[EAM (force field)] Ti₂Ag [I4/mmm], +2% [100] uniaxial strain: lowest optical-branch frequency at the BZ center (negative for an imaginary mode) = 114.2 cm^-1